MgNiO$_2$ [No. 166] | DFT-PBE | lattice parameter a: 3.012 Å | c-axis lattice parameter: 14.42 Å | volumetric mass density: 5.057 g/cc | average nearest-neighbor distance: 2.110 Å
Na$_3$Cr$_3$GeO$_8$ [No. 10] | DFT-PBEsol | net magnetic moment μ: 0.20 μB/atom
PtPdSe2S2 [P-1], -3% uniaxial strain along [001] | rev-vdW-DF2 | lattice parameter a: 5.623 Å | length of lattice vector b: 5.728 Å | c-axis lattice parameter: 7.685 Å | volumetric mass density: 7.031 g/cc | average nearest-neighbor distance: 2.311 Å | shortest S nearest-neighbour distance: 2.129 Å
otavite (cadmium carbonate) [No. 167] | DFT-PBEsol | electron band mass: 0.56 m_e
Ni$_3$Cu$_3$Sn$_2$ [No. 25], (100)-plane biaxial strain: +2% | DFT-PBEsol | volume per atom: 13.3 Å3/atom
CuInSn [No. 107], at a pressure of 1 GPa | MS2 (remark: doubtful) | DOS within ~0.2 eV of E$_F$: 0.471 states/eV per atom | average v$_F$: 9.556 10⁵ m/s
KLaSn$_2$O$_6$ [No. 123] | MACE-MPA-0 (machine-learned potential) | formation energy from the elements: -2.27 eV/atom
CoNiCuSn [P21/m], +0.75% uniaxial strain along [001] | vdW-DF-cx | DOS within ~0.2 eV of E$_F$: 1.010 states/eV per atom | electron spin polarization in an energy window around E$_F$: -48.62 % | maximum site-projected spin moment: 1.147 Bohr magnetons
Sc5InN6 [P2/m], +1.6% biaxial strain in the (001) plane | DFT (r2SCAN) | computed E$_g$ (direct): 0.849 eV
CoV2 [Fm-3m] | DFT-PBE | DOS within ~0.2 eV of E$_F$: 1.777 states/eV per atom | average v$_F$: 2.202 10⁵ m/s
tistarite (titanium(III) oxide), biaxially strained by +2% in the (10$\bar{1}$0) plane, cell otherwise fixed | DFT-PBE | computed bandgap energy: 0.00 eV [experiment: unstrained Ti2O3 (corundum, R-3c): band gap 0.2 eV (approximate, semiconducting phase below 390 K)]
cesium germanium chloride (CsGeCl$_3$) [No. 160] | PET-OMAD-S (machine-learned potential) | volume per atom: 29.8 Å3/atom
Ga$_5$AlN$_6$ [No. 146] | DFT-PBE | electron band mass: 0.19 m_e
FeF3 [Pm-3m], -0.8% biaxial strain in the (001) plane | DFT-PBEsol | net magnetic moment μ: 1.23 μB/atom
Pb2GaTaN4 [P4mm] | DFT-PBEsol | lattice parameter a: 3.898 Å | c-axis lattice parameter: 7.702 Å | volumetric mass density: 10.23 g/cc | average nearest-neighbor distance: 2.054 Å | shortest Pb nearest-neighbour distance: 2.250 Å | longest center-to-vertex distance in the Pb coordination polyhedron: 2.410 Å
InGaP$_2$ [No. 160], lattice parameters set to InGaAs$_2$ values | DFT (r2SCAN) | wavenumber of the lowest-lying optical phonon at the Brillouin zone centre (negative if imaginary): 74.16 cm⁻¹